DFT results

Formula; Space group; Case; Method; Remark; Result
Pt in place of one Ru atom 4.4 Å below the Ru(10-11) surface; -; -; r2SCAN+rVV10 on rescaled rev-vdW-DF2 geometries; the same calculation in rev-vdW-DF2 missed its lab check on pure metals; ΔE_sub (Pt from Pt(s), Ru to Ru(s)) -0.03 eV
θ-Al2O3; C2/m; F on O's site next to a vacancy of O, charge 0, spin 1/2, on the O site with 3 Al at a mean 1.83 Å and the O site with 3 Al at a mean 1.79 Å, about C1 symmetry, nucleus: O with 3 Al at 1.75 to 1.89 Å, 3.09 Å from the atom with the most spin; DD-PBE0 on HSE06 geometries; -; "¹⁷O A_iso -37.6 MHz; ¹⁷O anisotropic HFCC A_aniso (A∥ = A_iso + 2A_aniso) -4.84 MHz; eQV_zz/h at the ¹⁷O nucleus 2.81 MHz; spin-up minus spin-down electron count in the atom's Voronoi cell 0.038 electrons"
crystalline GaAlAs2 (P-4m2) with 6.8×10²⁰ cm⁻³ of Zn impurities at 6.25% Ga-site occupancy; -; ordered alloy, periodic array of neutral dopants, at the undoped r2SCAN lattice, no spin-orbit coupling; r2SCAN; not checked against measurements; "distance of E_F below the VB edge 0.180 eV; distance of the Fermi level below the bottom of the conduction band 1.624 eV"
H3O⁺-assisted hydrolysis of MoO2(OH)–OMoO2OH (a cluster mimicking MoO3) at the Mo–O bond in water; -; no further explicit waters, etchant at 1 mol/L, hydrolysis; ωB97M-V/C-PCM//B3LYP-D4; "this method missed its lab check; includes the metal's uptake of water; the metal may hold too few waters; with so few waters the separated reactants lie too high, so the etchant seems too reactive; forms with a further bridge, which can be much lower, were left out"; "Gibbs free energy of the reactant complex relative to the separated reactants at 25 °C 15.1 kJ/mol; Gibbs free energy of the product complex relative to the separated reactants at 25 °C 79.5 kJ/mol"
short-circuited metal-insulator-metal stack (metal: Al(111), insulator: wurtzite Al0.86Sc0.14N(0001)); -; 8 cation planes thick, ordered alloy with zigzag chains of the rarer cation, fcc Al strained to fit the film, abrupt single-domain model, planes counted from the interface that the polarization points away from; r2SCAN+rVV10; "not checked against measurements; an electrode reconstructed"; "local density of states at the Fermi energy in cation plane 7 0.0055 per eV per cation; local density of states at the Fermi energy in cation plane 8 0.039 per eV per cation"
rutile GeO2; -; Hg on the Ge site (HgGe), charge -1, spin 1/2, about D2h symmetry, nucleus: Ge with 6 O at 1.83 to 1.94 Å, 2.93 Å from the atom with the most spin, mean of 2 alike; HSE06; -; "e²qQ/h of ⁷³Ge -30.6 MHz; electric field gradient asymmetry parameter 0.16; spin-up minus spin-down electron count in the atom's Voronoi cell -0.002 electrons; site-projected net spin of s character (PAW sphere) -0.003 electrons; PAW-sphere p spin population of the atom -0.001 electrons; atomic d spin population ρ_d (PAW sphere) -0.001 electrons"
reaction CH3F* → CH3* + F* on Si-terminated ZrSi2(021) (axes c < a < b); -; -; RPBE//rev-vdW-DF2; "a structure isn't fully relaxed; the reactant is unbound in this method, so this means little"; activation energy from the adsorbed reactant 0.83 eV
4H-SiC; P63mc; interstitial Co, 4H polytype, charge +1, 2 unpaired electrons, no free-carrier scattering, averaged over directions; HSE06 (partly with r2SCAN force constants) + T-matrix and Boltzmann transport; "the same calculation in r2SCAN missed its lab check on dopants that give free carriers; the defect's scattering is probably a little low; leaves out scattering by the defect's spin or reorientation"; "critical defect concentration for a 10% drop in κ_L at 300 K 3.4e+18 cm⁻³; critical defect concentration for a 50% drop in κ_L at 300 K 6.7e+19 cm⁻³"
single aluminum adatom on suspended monolayer PtSe2 (1T polytype) without defects; -; -; RPBE on r2SCAN+rVV10 geometries; "the same calculation in r2SCAN+rVV10 missed its lab check; may not be converged; at its deepest site the atom has taken the place of one Pt, which it pushed off"; E_ads at the most favorable site, referenced to the isolated atom, positive for binding 3.52 eV
N-doped 180° (010) domain wall (N on the O site) in the polar orthorhombic Pca2_1 phase of HfO2; -; with the tetragonal pattern reversed and the polar layers in register, which is locally Pbca, at -2% biaxial strain across the polar axis, charge -1, defect at (0.25, 0.75, 0.25) of the non-polar parent's cell, 3-fold O site, one defect per 52 Å² of wall; r2SCAN on r2SCAN+rVV10 geometries; "not checked against measurements; uncorrected for its images' field, which can attract the wall"; "defect–wall interaction energy, with attraction counted as positive 0.037 eV; energy difference between the two domains (absolute value) 0.001 eV"
the aqueous reaction CH3C(O)OOH + SiF(OH)2(CH2SiH3) → CH3COOH + SiF(OH)2(OCH2SiH3); -; undissociated molecules at 1 mol/L in pure water, no explicit solvent; r2SCAN-D4/SMD//B3LYP-D4; checked against only a few measurements; Gibbs free energy of reaction at 25 °C -290.5 kJ/mol
gaseous YCp2(SH); -; name: bis(cyclopentadienyl)(sulfanyl)yttrium; ωB97M-V//ωB97X-D3(BJ); -; "Y 4d AO contribution to the excess-electron MO (optimized anion) 47 %; Y 5s AO contribution to the excess-electron MO (optimized anion) 24 %; C 2p AO contribution to the excess-electron MO (optimized anion) 11 %; portion of the geometry-optimised anion's extra-electron orbital falling outside the shells occupied in the free atoms 17 %; excess-electron orbital RMS radius (optimised anion) 2.5 Å"
initially unpassivated silicon (111), 2×2 adatom model with rest atoms, after adsorbing 5.2 chlorine atoms per nm²; -; removal of one surface atom as SiCl(g), 1.53 nm² cell; RPBE//r2SCAN+rVV10; "not checked against measurements; a rebuilt layer, which a real surface needn't reach; an upper bound"; minimum removal energy over the sites sampled, any ligands coming from the surface 3.17 eV
beta-Ga2O3; C2/m; Fe-In pair (FeGa–InGa), charge 0, spin 5/2, on the Ga site with 6 O at a mean 2.00 Å and the Ga site with 6 O at a mean 2.00 Å, about C1 symmetry, nucleus: In with 6 O at 2.08 to 2.19 Å, part of the defect, 3.1 Å from the atom with the most spin; PBEsol on HSE06 geometries; -; "e²Qq/h of ¹¹⁵In 96.9 MHz; spin-up minus spin-down electron count in the atom's Voronoi cell 0.005 electrons"
amorphous GaZnO_x (Ga/Zn = 1/5); -; "O atom (of a hydroxyl; neighbours Zn at 1.92 Å (which has 4 O), Zn at 2.08 Å (5 O), Zn at 2.09 Å (4 O); H at 1.003 Å; 1.0 Å from the defect) at interstitial H (charge +1; as a hydroxyl; nearest metals Zn at 2.5 Å, Zn at 2.6 Å, Zn at 2.6 Å, Zn at 2.7 Å and Zn at 2.7 Å)"; LAK on r2SCAN geometries; "such values missed their lab check; a learned potential made the glass; includes a lasting rearrangement of the glass"; "NQCC C_Q for ¹⁷O -4.44 MHz; quadrupolar asymmetry parameter η_Q 0.38"
tetragonal Ti2CN; I4_1/amd; added In atom, an ordered alloy, having taken the site of one N, which it pushed off; r2SCAN; -; "q_Bader(In) 0.00 e; magnetic moment on the In atom 0 μ_B; Ω_rel 28.8 Å3; minimum In-N distance 2.06 Å; minimum In-Ti distance 2.42 Å"
amorphous InZnO_x (In/Zn = 2/1); -; "O atom (bonded to 3 In and 1 Zn; 3.05 Å from the defect) at an O vacancy holding one H (charge -1; as H on metal; the missing O was bonded to 3 In; nearest metals In at 1.7 Å, In at 1.9 Å, In at 2.2 Å, In at 3.3 Å and In at 3.7 Å)"; r2SCAN; "not checked against measurements; a learned potential made the glass; it may ionize in a larger cell; metals trap two of the electrons, and in HSE06 such forms are almost never as stable as charge +1; without the cell's charged background, about 0.2 eV higher per unit of positive charge; with the core hole its sign may differ"; "O 1s binding energy shift without final-state effects, relative to the O average in the defect-free film 0.00 eV; initial-state oxygen 1s core-electron binding energy minus that of the same atom without the defect 0.04 eV"
m-HfO2; -; Mg-Cu pair (Mg_{Hf}–Cu_{i}), charge +2, spin 1/2, about C1 symmetry, nucleus: O with 3 Hf at 2.05 to 2.14 Å, 2.64 Å from the atom with the most spin; r2SCAN on HSE06 geometries; in a test radical the isotropic part was over 25% off the all-electron value; "¹⁷O A_iso -18.0 MHz; ¹⁷O anisotropic HFCC A_aniso (A∥ = A_iso + 2A_aniso) -18.6 MHz"
cubic W; Im-3m; Zn randomly substituted for W, 12.0 per 100 lattice sites; PBEsol; -; "shortest Zn–Zn distance 2.62 Å; shortest Zn–W distance 2.67 Å; shortest W–W distance 2.63 Å"
aqueous-phase reaction of F⁻/NH4⁺ with the low-k OSG model cluster Si(OSiH3)(OH)2–CH3 that breaks the Si–C bond; -; 3 further explicit waters, etchant at 1 mol/L, its parts already together, associative path; PBE0-D3(BJ)/SMD//B3LYP-D4; this method missed its lab check; "Gibbs free energy of the reactant complex relative to the separated reactants at 25 °C 13.4 kJ/mol; Gibbs energy of activation Δ‡G for TS1 measured from the isolated reactants (formation of the Si-F bond, 25 °C) 55.3 kJ/mol; relative Gibbs energy of the intermediate adduct (25 °C, separated reactants taken as zero) 43.0 kJ/mol; Gibbs free energy of TS2 (Si–C bond cleavage with H transfer) relative to the separated reactants at 25 °C 163.8 kJ/mol; Gibbs free energy of the product complex relative to the separated reactants at 25 °C -65.3 kJ/mol"
Q³ α-cristobalite SiO2(101) surface (4.9 SiOH nm⁻²); -; loss peak (mostly the bend of OH bonded to Hf and Si) in the infrared difference spectrum (after less before, reacting groups only, field normal to the surface, 20 cm-1 line width) of the step O-HfCl3* + Me2NNH2 → O-HfCl2(NHNMe2)* + HCl (earlier: HfCl4 binds at O-H and loses Cl as HCl), 1.6 nm² cell; r2SCAN+rVV10; "such values missed their lab check in r2SCAN+rVV10; the product may have lower forms"; harmonic frequency 1136 cm^-1
GaAlAs2 (P-4m2) with S on 6.25% of the As sites (1.4×10²¹ cm⁻³); -; ordered alloy, periodic array of neutral dopants, at the undoped r2SCAN lattice, no spin-orbit coupling; LAK on r2SCAN geometries; not checked against measurements; "Fermi energy measured from the bottom of the conduction band for rigid filling of the undoped host bands with as many electrons 0.498 eV; DOS at the Fermi level in the rigid-band approximation (undoped host, same electron density) 7.5e+21 per eV per cm³"
amorphous InZnO_x (In/Zn = 1/2); -; "Zn atom (with a share of the trapped electrons; neighbours O at 1.91 and 1.98 Å; nearest metal Zn at 2.46 Å; 1.92 Å from the defect) at an O vacancy holding one H (charge -1; as H on metal; the missing O was bonded to 5 Zn; nearest metals Zn at 1.8 Å, Zn at 1.9 Å, Zn at 2.1 Å, Zn at 2.2 Å and Zn at 2.3 Å)"; r2SCAN; "not checked against measurements; a learned potential made the glass; it may ionize in a larger cell; metals trap two of the electrons, and in HSE06 such forms are almost never as stable as charge +1; without the cell's charged background, about 0.2 eV higher per unit of positive charge; with the core hole its sign may differ"; "Zn 1s binding energy shift without final-state effects, relative to the Zn average in the defect-free film 0.92 eV; initial-state zinc 1s core-electron binding energy minus that of the same atom without the defect 0.16 eV"
unsupported (100) slab of rutile TiO2 (space group P42/mnm) containing 6 cation layers; -; 2×2 cell, with 5 HF taken up on each face per 54 Å² cell; r2SCAN on r2SCAN+rVV10 geometries; "not checked against measurements; some molecules are loosely bound and turn easily; sensitive to the arrangement of H"; absolute value of the vacuum-level discontinuity across the film 0.01 eV